DFT results

WSi2 on BeTe(110) by DFT-r2SCAN => interfacial energy 2.19 J/m²
In on InAlP2(001) by DFT-r2SCAN => interfacial energy 0.405 J/m²
Ti5Si3 on ZnS(110) by DFT-r2SCAN => interfacial energy 0.107 J/m²
film of Sn on Si(110) by DFT-r2SCAN => interfacial energy 0.574 J/m²